r2SCAN meta-GGA gives LaNi2P2 (space group I4/mmm) a density of electronic states g(E) within roughly 0.2 eV on either side of the Fermi level of 0.390 states/eV per atom, a ħω_p (directional average) of 4.053 eV, a ħω_p,ab of 3.882 eV, a ħω_p,c of 4.375 eV, a direction-averaged ρλ of 15.40 10⁻¹⁶ Ω m² and a basal-plane resistivity scaling figure of merit (ρ0λ) of 17.05 10⁻¹⁶ Ω m².